First-principles data

HSE06 on r2SCAN geometries run on amorphous mixed oxide of indium, gallium and zinc in the atomic proportions 2:1:3, O atom (bonded to 1 In, 1 Ga and 2 Zn; 3.89 Å from the defect) at an O vacancy holding two H (charge 0; as two H on metals; the missing O was bonded to 3 In and 1 Zn; nearest metals In at 2.0 Å, Zn at 2.3 Å, In at 2.5 Å, In at 2.5 Å and Zn at 2.6 Å) (remark: such values missed their lab check; a learned potential made the glass) finished: nuclear quadrupole coupling constant C_Q of ¹⁷O = 2.64 MHz
r2SCAN+rVV10 run on OH-terminated amorphous SiO2 (4.1 OH nm⁻²), band of the Si-O stretch of OH bonded to Si (mixed with the bend of OH bonded to Si; motion of the slab's own bonds; the higher in wavenumber of 2 such; one mode per cell) at the reacting site before the step O-H* + SiMe3(NEt2) → O-SiMe2(NEt2)* + CH4, 1.5 nm² surface cell (remark: such values missed their lab check in r2SCAN+rVV10; one small patch, and a learned potential made the glass) finished: harmonic frequency ω = 1063 cm⁻¹
DFT-r2SCAN run on diamond (carbon), nitrogen interstitial (N_i), charge -1, C2v symmetry, local vibrational mode: the 2nd highest of 2 finished: proportion of the vibrational mode's kinetic energy localised on the nitrogen of the defect = 0.54, squared amplitude of the normalized mass-weighted eigenvector on a C atom 1.37 Å from the defect N = 0.21, squared amplitude of the normalized mass-weighted eigenvector on a C atom 1.38 Å from the defect N = 0.21, vibration angle of the defect's N atom from a ⟨110⟩ direction = 0 deg
PBE0-D3(BJ)//ωB97X-D3(BJ) run on gas-phase ligand exchange SiCl(CH3)3 + SiCl(CH3)3 → SiCl2(CH3)2 + Si(CH3)4 (remark: not checked against measurements) finished: enthalpy of reaction at 298 K = 14.3 kJ mol⁻¹